DFT results

LuHf2ZrN5 in Cmc21 by DFT (r2SCAN) → K_0 220 GPa
SrZn15S16 in Pc by r2SCANh → magnetic moment per atom 0.00 μ_B/atom
SrCdHf2O6 in Pmc21 by DFT (r2SCAN) → volumetric mass density 8.32 g/cm3, energy relative to the most stable decomposition products 26 meV/atom, energy of cohesion 6.45 eV per atom
V3Ni9Cu2Zn2 in P21/m by DFT (r2SCAN) → volume 11.2 Å3/atom